Ti2CN (I41/amd, tetragonal) / r2SCAN meta-GGA / magnetization M 0.00 Bohr magnetons per atom
CsCuCdS2 (cesium copper cadmium sulfide) (P3m1, trigonal) / r2SCAN+rVV10 / magnetization M 0.00 Bohr magnetons per atom
Sr2HgMoO6 (strontium mercury molybdenum oxide) (C2/m, monoclinic) / r2SCAN meta-GGA / magnetization M 0.00 Bohr magnetons per atom
ScMoGe (P4/nmm) / r2SCAN meta-GGA / magnetization M 0.00 Bohr magnetons per atom
intermetallic CuInGa3 (I4mm, tetragonal) / r2SCAN meta-GGA / magnetization M 0.00 Bohr magnetons per atom
Rb3Hg3Cl5 (rubidium mercury chloride) (P2/m, monoclinic) / r2SCAN+rVV10 / magnetization M 0.00 Bohr magnetons per atom
intermetallic Ca2Pd3 (Immm, orthorhombic) / r2SCAN meta-GGA / magnetization M 0.00 Bohr magnetons per atom
Li2NbO3 (lithium niobium oxide) (C2/m, monoclinic) / r2SCAN meta-GGA / magnetization M 0.00 Bohr magnetons per atom
LiVMo3O12 (R3) / r2SCAN+rVV10 / magnetization M 0.00 Bohr magnetons per atom
intermetallic Li6PdPt2 (P6/mmm, hexagonal) / r2SCAN+rVV10 / magnetization M 0.00 Bohr magnetons per atom
CsVWO6 (cesium vanadium tungsten oxide) (Fddd, orthorhombic) / r2SCAN meta-GGA / magnetization M 0.00 Bohr magnetons per atom
KVMoO6 (potassium vanadium molybdenum oxide) (Cm, monoclinic) / r2SCAN+rVV10 / magnetization M 0.00 Bohr magnetons per atom
LiLa6Al3Se14 (P3) / r2SCAN meta-GGA / magnetization M 0.00 Bohr magnetons per atom
Na2LiAgTe2 (Pmc21) / r2SCAN+rVV10 / magnetization M 0.00 Bohr magnetons per atom
HgAlS2 (mercury aluminum sulfide) (P-1, triclinic) / r2SCAN+rVV10 / magnetization M 0.00 Bohr magnetons per atom
Cs2NiP2 (cesium nickel phosphide) (Cmcm, orthorhombic) / r2SCAN meta-GGA / magnetization M 0.00 Bohr magnetons per atom